First-principles data

Within DFT-HSE06, a C vacancy near the SiO₂/4H-SiC(0001) and (000-1) interfaces (Si-coordinated site (CN = 4) in 4H-SiC, d = 3.8 Å from interface 1, (0001) Si face in contact with SiO₂) (remark: one site in one model; this method missed its lab check) is found to have an E_vert(+1 → 0) − E_V in 4H-SiC of 2.32 eV, a lattice relaxation energy following the vertical +1 → 0 transition of 0.72 eV, an E_vert(0 → +1) − E_V in 4H-SiC of 0.83 eV, a lattice relaxation energy following the vertical 0 → +1 transition of 0.76 eV and a ΔQ (+1/0) of 3.1 amu^½ Å.